At the SevenNet-0 (machine-learned potential) level, Ag7Ni (C2/m) shows an enthalpy of formation of 0.1 eV per atom. According to PET-MAD-S 1.6 (machine-learned potential), Ti<sub>3</sub>Nb<sub>2</sub>VGeSi<sub>2</sub> (No. 38) has an enthalpy of formation of -0.6 eV per atom. At the WC level, BaYSb (I4/mmm) (remark: doubtful: it includes the strain energy of another functional's geometry) shows an enthalpy of formation of -0.9 eV per atom. At the HSE06 level, CuInSn2O6 (R3) (remark: doubtful: it includes the strain energy of another functional's geometry) shows an enthalpy of formation of -1.4 eV per atom.